Calculated properties

4H-SiC (P63mc), Ti on Si's site next to interstitial O, 4H polytype, charge -1, spin 1/2, on the quasi-cubic site of Si, about Cs symmetry, nucleus: Si with 4 C at 1.84 to 1.92 Å, 2.96 Å from the atom with the most spin by DD-PBE0 on HSE06 geometries (remark: this charge is never the stable one; sensitive to the k-mesh; rough, as it's sensitive to the k-mesh; the isotropic part lacks core polarization) -> isotropic ²⁹Si hyperfine coupling a 3.25 MHz, axial ²⁹Si hyperfine coupling b (A∥ = a + 2b) -2.51 MHz